Calculated properties

asymmetric 33.6° grain boundary (-2 -13 5)/(-3 -3 2) (Σ33) in fcc Ag; RPBE (remark: not checked against measurements; sensitive to the k-points); grain boundary energy (γgb): 0.48 J/m²